Computed values

According to DFT-r2SCAN, an O atom (bonded to 4 In; 3.56 Å from the defect) at interstitial H (charge -1; as a hydroxyl; nearest metals In at 2.6 Å, In at 2.7 Å, In at 2.8 Å, In at 3.5 Å and In at 3.6 Å) in In2O3 in the amorphous phase (remark: such values missed their lab check; a learned potential made the glass; the structure isn't a minimum in HSE06; it may ionize in a larger cell; metals trap two of the electrons, and in HSE06 such forms are almost never as stable as charge +1; includes a lasting rearrangement of the glass) has a C_Q(¹⁷O) of 2.61 MHz and a quadrupolar asymmetry parameter ηQ of 0.89.
According to DFT-r2SCAN, an O atom (bonded to 1 In, 1 Ga and 1 Zn; 3.34 Å from the defect) at interstitial H (charge -1; as a hydroxyl; nearest metals Zn at 2.6 Å, In at 2.7 Å, Ga at 3.4 Å, Ga at 3.5 Å and Zn at 3.6 Å) in amorphous InGaZnO4 of low density (5.24 g/cm³) (remark: such values missed their lab check; a learned potential made the glass; metals trap two of the electrons, and in HSE06 such forms are almost never as stable as charge +1; includes a lasting rearrangement of the glass) has a C_Q(¹⁷O) of 3.85 MHz and a quadrupolar asymmetry parameter ηQ of 0.48.